Simulation summary

The (10-1) surface of MnF3 [C2/c] (ending in F over MnF) was studied in r²SCAN+U, where its outward relaxation of surface F atoms relative to the slab center equals 0.07 Å. Within DFT-r2SCAN, Ca₂RhNbO₆(010) surface [P2₁/c, #14] (terminated by a half layer of O over a half layer of O, Ca, O, RhNb, O, Ca, 2 O, 2 O and Ca) is found to have an outward relaxation of surface O atoms relative to the slab center of -0.07 Å. The (10-12) surface of AlPO4 [P6222] (ending in O over O) was studied in DFT-r2SCAN, where its outward relaxation of surface O atoms relative to the slab center equals -0.11 Å. The (212) surface of AuSnF6 [P-1] (ending in F over 2 F) was studied in r²SCAN+rVV10, where its outward relaxation of surface F atoms relative to the slab center equals 0.55 Å. Within DFT-r2SCAN, lanthanum disulfide(201) surface [Pnma, #62] (terminated by S over S and 2 S) is found to have an outward relaxation of surface S atoms relative to the slab center of 0.05 Å. Within DFT-r2SCAN, LaAl₄(112) surface [I4/mmm, #139] (terminated by Al over LaAl₂) is found to have an outward relaxation of surface Al atoms relative to the slab center of 0.08 Å. Within DFT-r2SCAN, LaPd₅(101̄1) surface [P6/mmm, #191] (terminated by a half layer of Pd over Pd and LaPd₂) is found to have an outward relaxation of surface Pd atoms relative to the slab center of -0.05 Å. B11 TiAg(001) surface [P4/nmm, #129] (terminated by Ag over Ti) was studied in DFT-r2SCAN, where its outward relaxation of surface Ag atoms relative to the slab center equals -0.05 Å. CrSb(PO₄)₂(101̄) surface [P2₁/m, #11] (terminated by O over 2 O) was studied in r²SCAN+U, where its outward relaxation of surface O atoms relative to the slab center equals -0.15 Å. Ca₂MnTa₂O₈(001) surface [C2/c, #15] (terminated by a half layer of O over 2 O, O, Ca₂MnTa₂, O, 2 O, 2 O and 2 O) was studied in r²SCAN+U, where its outward relaxation of surface O atoms relative to the slab center equals -0.05 Å. The (10-10) surface of Ti6Si2P [P-62m] (ending in Ti over Si) was studied in DFT-r2SCAN, where its outward relaxation of surface Ti atoms relative to the slab center equals -0.21 Å. Within DFT-r2SCAN, CaSc₄Rh₅(001) surface [P4/mmm, #123] (terminated by a half layer of Ca over Rh) is found to have an outward relaxation of surface Ca atoms relative to the slab center of -0.17 Å.